We ran HSE06 on a C dangling bond (backed by three Si) near the interface of SiO2 on the polar faces of 4H-SiC (0.8 Å into the 4H-SiC from interface 2, the C face, (000-1), of 4H-SiC against SiO2, total charge 0, reaction: C• + H2O → C-OH + H) (remark: one path at one site in one model; the released atom ends up bonded, not free; an end point may not be fully relaxed; the path dips below its start; not checked against measurements) and found that its initial-state energy relative to the isolated neutral dangling bond and gas-phase H2O is -0.09 eV.